We ran r2SCAN+rVV10 on a neutral Sb vacancy defect (site 2 of 3) in Ga₇P₄Sb₃ (Cm, No. 8) (42 atoms/cell) (remark: doubtful: the moment doesn't fit the electron count, so bands are partly filled on this k-mesh) and found that its total spin magnetic moment of the cell is 0.852 μB and its largest local magnetic moment (spin contribution) is 0.095 μB.

When a Ge-on-Co substitution in Mn₂CoAl (F-43m, No. 216) (1 out of 8) is calculated with DFT-PBEsol (remark: doubtful), the total spin magnetic moment of the cell is 17 μB and the largest local magnetic moment (spin contribution) is 2.452 μB.

We ran HISS on a neutral interstitial N atom in Zr₂MnPt₉ (P4/mmm, No. 123) (24 atoms/cell) and found that its total spin magnetic moment of the cell is 8.878 μB.

When a neutral Co-on-Na antisite in Na2CoSe2 (Ibam) (30-atom cell) is calculated with DFT-HSE06 (remark: not the ground state), the total spin magnetic moment of the cell is 20 μB and the largest local magnetic moment (spin contribution) is 2.489 μB.

We ran TM on a neutral As vacancy defect (site 2 of 4) in In₅Ga₂P₃As₄ (Cm, No. 8) (42 atoms/cell) (remark: doubtful: the moment doesn't fit the electron count, so bands are partly filled on this k-mesh) and found that its total spin magnetic moment of the cell is 0.556 μB and its largest local magnetic moment (spin contribution) is 0.065 μB.

When a Fe-on-Pb substitution in α-PbO₂ (6.25% Fe doping) is calculated with r2SCAN+rVV10 (remark: doubtful: the moment doesn't fit the electron count, so bands are partly filled on this k-mesh), the total spin magnetic moment of the cell is 2.996 μB and the largest local magnetic moment (spin contribution) is 2.321 μB.

We ran PBEsol+SOC on Re substituting for Se in beta-InSe (P63/mmc) (25% Re) (remark: doubtful) and found that its total spin magnetic moment of the cell is 0.181 μB, its largest local magnetic moment (spin contribution) is 0.051 μB and its maximum absolute local orbital moment is 0.004 μB.

We ran DFT-r2SCAN on a Rh-on-Ni substitution in Ni₂SiO₄ (Fd-3m, No. 227) (1 out of 16) (remark: doubtful) and found that its total spin magnetic moment of the cell is 29 μB and its largest local magnetic moment (spin contribution) is 1.684 μB.

We ran DFT-PBEsol on a Mn-on-Sc substitution in Sc₂V₂O₇ (C2/m, No. 12) (1 out of 6) and found that its total spin magnetic moment of the cell is 10 μB and its largest local magnetic moment (spin contribution) is 3.903 μB.

We ran DFT-PBEsol on an O-on-F substitution in LaInF₆ (Fm-3m, No. 225) (1 out of 24) and found that its total spin magnetic moment of the cell is 1 μB and its largest local magnetic moment (spin contribution) is 0.857 μB.

When an Ag-on-In substitution in wurtzite InN (1 out of 18) is calculated with r2SCAN+rVV10, the total spin magnetic moment of the cell is 2.074 μB and the largest local magnetic moment (spin contribution) is 0.385 μB.

We ran DFT-r2SCAN on a Ba-on-Cs substitution in Cs₂PdF₄ (P4/mmm, No. 123) (1 out of 8) and found that its total spin magnetic moment of the cell is 0.998 μB and its largest local magnetic moment (spin contribution) is 0.204 μB.

When a neutral Ga vacancy defect (site 4 of 7) in Ga₇AlAs₇Sb (R3m, No. 160) (48 atoms/cell) is calculated with r2SCAN+rVV10 (remark: doubtful), the total spin magnetic moment of the cell is 0.250 μB and the largest local magnetic moment (spin contribution) is 0.049 μB.

We ran DFT-r2SCAN on a Eu-on-La substitution in orthorhombic LaGaO₃ (1 out of 8) and found that its total spin magnetic moment of the cell is 6 μB and its largest local magnetic moment (spin contribution) is 5.908 μB.

When an As-on-Se substitution in BaYAgS₂Se (Cmcm, No. 63) (1 out of 6) is calculated with BLYP (remark: doubtful: the moment doesn't fit the electron count, so bands are partly filled on this k-mesh), the total spin magnetic moment of the cell is 0.690 μB and the largest local magnetic moment (spin contribution) is 0.140 μB.

When Se substituting for Cl in Y2H2ClI3 (P3m1) (1 in 4) is calculated with r2SCAN+D3(BJ) (remark: doubtful: the moment doesn't fit the electron count, so bands are partly filled on this k-mesh), the total spin magnetic moment of the cell is 0.889 μB and the largest local magnetic moment (spin contribution) is 0.418 μB.

When an Ir-on-Ni substitution in BaCo₃NiO₈ (R-3m, No. 166) (1 out of 4) is calculated with r2SCAN+rVV10, the total spin magnetic moment of the cell is 5 μB and the largest local magnetic moment (spin contribution) is 0.653 μB.

When a neutral As vacancy defect in ordered AlAs₀.₂₅Sb₀.₇₅ (I-42m, No. 121) (32 atoms/cell) is calculated with r2SCAN+rVV10 (remark: doubtful), the total spin magnetic moment of the cell is 0.333 μB and the largest local magnetic moment (spin contribution) is 0.052 μB.

We ran rev-vdW-DF2 on a Bi-on-Mo substitution (site 2 of 3) in ordered MoSe₁.₅Te₀.₅ (Imm2, No. 44) (12.5% Bi doping) (remark: doubtful) and found that its total spin magnetic moment of the cell is 0.412 μB and its largest local magnetic moment (spin contribution) is 0.116 μB.

We ran TASK on a Sb-on-Ge substitution in Li₂ZnGeS₄ (Pc, No. 7) (1 out of 4) and found that its total spin magnetic moment of the cell is 1 μB and its largest local magnetic moment (spin contribution) is 0.159 μB.

We ran DFT-PBEsol on an Al-on-Ge substitution in Cr₄InGeC₂ (P-6m2, No. 187) (1 out of 4) (remark: doubtful: the cells may be in different spin or electronic states, so their differences needn't come from the stated change) and found that its total spin magnetic moment of the cell is 1.666 μB.

When neutral interstitial Cs in Cs₂TaOCl₅ (I4mm, No. 107) (36 atoms/cell) is calculated with DFT-r2SCAN (remark: doubtful), the total spin magnetic moment of the cell is 0.039 μB and the largest local magnetic moment (spin contribution) is 0.153 μB.

We ran rMS-RPBEl on Si substituting for As in Al4P3As (P3m1) (1 in 4) (remark: doubtful: the moment doesn't fit the electron count, so bands are partly filled on this k-mesh) and found that its total spin magnetic moment of the cell is 0.565 μB and its largest local magnetic moment (spin contribution) is 0.094 μB.

We ran BLYP on a Pb-on-Bi substitution in Bi₂O₂S (C2/c, No. 15) (1 out of 16) (remark: doubtful: the moment doesn't fit the electron count, so bands are partly filled on this k-mesh) and found that its total spin magnetic moment of the cell is 0.711 μB and its largest local magnetic moment (spin contribution) is 0.175 μB.